We ran r²SCAN+rVV10 on ThAuGe in #194 and found that its density is 12.23 g/cm³, its energy above competing phases is 10 meV/atom, its cohesive energy is 5.55 eV/atom and its states at Fermi level is 0.80 per eV per atom.
We ran r²SCAN+rVV10 on chalcopyrite CdGeP2 in I-42d and found that its density is 4.62 g/cm³, its energy above competing phases is -24 meV/atom and its cohesive energy is 3.28 eV/atom. When CdGeP2 (I-42d) is measured, the density is 4.48 g/cm³ (chalcopyrite).
When sulvanite-type Cu3VSe4 is calculated with r²SCAN+rVV10, the density is 5.47 g/cm³, the energy above competing phases is -103 meV/atom and the cohesive energy is 4.07 eV/atom.
We ran r²SCAN+rVV10 on Sr3Sn4Se7 in #5 and found that its density is 5.23 g/cm³, its energy above competing phases is 40 meV/atom and its cohesive energy is 4.01 eV/atom.